Calculated properties

Compound; Symmetry; Theory; Volume by AFQMC [Å³ per atom]; Bulk modulus by AFQMC [GPa]
orthorhombic K2NaAlAs2; No. 72; AFQMC on the volume (with the RPA's size correction and r2SCAN+rVV10's curve); 26.95; 26